DFT results

Formula, Space group, System, Functional, Result
Gd2AuSb4, No. 115, -, SevenNet-0 (machine-learned potential), lowest optical-branch frequency at the BZ center (negative for an imaginary mode) 28.39 1/cm
BiSbSeTe2, No. 44, -, PET-OMat-S (machine-learned potential), lowest optical-branch frequency at the BZ center (negative for an imaginary mode) -72.47 1/cm
KAg2PS4, I-42m, +2% biaxial strain in the (100) plane, DFT (PBEsol), lowest optical-branch frequency at the BZ center (negative for an imaginary mode) 17.71 1/cm; one-third of the trace of the high-frequency dielectric tensor 6.200; static refractive index n(0) averaged over directions 2.490
TiSi3C4, No. 156, -, SevenNet-0 (machine-learned potential), lowest optical-branch frequency at the BZ center (negative for an imaginary mode) 109.8 1/cm
WMo3, No. 65, -4.5% uniaxial strain parallel to [010], PET-OMAD-S (machine-learned potential), lowest optical-branch frequency at the BZ center (negative for an imaginary mode) 92.25 1/cm
B8 MgTe, -, ε_biax = -2% in the (10-10) plane, DFT (PBEsol), lowest optical-branch frequency at the BZ center (negative for an imaginary mode) 99.30 1/cm; one-third of the trace of the high-frequency dielectric tensor 9.049; static refractive index n(0) averaged over directions 3.008
WC-type VN, No. 187, -, DFT (r2SCAN), lowest optical-branch frequency at the BZ center (negative for an imaginary mode) 552.7 1/cm
GaP, Fmm2, -, rev-vdW-DF2, lowest optical-branch frequency at the BZ center (negative for an imaginary mode) -155.9 1/cm
GaAl2Sb3, No. 119, -, MACE-MPA-0 (machine-learned potential), lowest optical-branch frequency at the BZ center (negative for an imaginary mode) 59.63 1/cm
Na2Mg2CS, Pmm2, -, PET-OMAD-S (machine-learned potential), lowest optical-branch frequency at the BZ center (negative for an imaginary mode) -107.2 1/cm
LiBiI4, No. 12, -, PBE+D3(BJ), lowest optical-branch frequency at the BZ center (negative for an imaginary mode) 39.34 1/cm
rock-salt ScN, -, ε_biax = +2% in the (001) plane, AM05, lowest optical-branch frequency at the BZ center (negative for an imaginary mode) 233.0 1/cm